First-principles data

| Formula | System | Theory | Remark | Closest I–Cu contact distance to the surface [angstrom] | max. I-Cu bond length (adsorbate-substrate) [angstrom] | Height above the topmost non-hydrogen atom of the adsorbate-free surface [angstrom] |
|---|---|---|---|---|---|---|
| adsorbate-free Cu (111) facet | I atom (bonded to 3 Cu of the surface; one of 3 alike) of reacted SbI3 (split into Sb (on Cu) and 3 × I (on Cu)), adsorption density 1.14 nm⁻² | r2SCAN+rVV10 | other products may be lower | 2.66 | 2.67 | 2.3 |